DFT results

r²SCAN predicts that Pt₃Cu₄Zn [Immm] has a product of resistivity and electron mean free path along the least favourable axis of 16.7 ×10⁻¹⁶ Ω m². r²SCAN gives SrAgZn [C2/m] a product of resistivity and electron mean free path along the least favourable axis of 25.8 ×10⁻¹⁶ Ω m². r²SCAN gives Sc₅TiAg₄ [P4/mmm] a product of resistivity and electron mean free path along the least favourable axis of 38.7 ×10⁻¹⁶ Ω m². r²SCAN gives RhIrIn₄ [P4/mmm] a product of resistivity and electron mean free path along the least favourable axis of 24.5 ×10⁻¹⁶ Ω m².